DFT results

| formula | symmetry | system | method | H site moment, m(H) [Bohr magnetons] |
|---|---|---|---|---|
| Co | Fm-3m | atomic hydrogen adsorbed on the (111) surface, hcp-hollow H at the step of (332) (unreconstructed, 11.3 Å terraces, close-packed B steps with triangular microfacets), 1 H/7.3 Å of step, H–Co coordination 2 (terrace) + 1 (step edge) | RPBE on rescaled PBEsol geometries | 0.0 |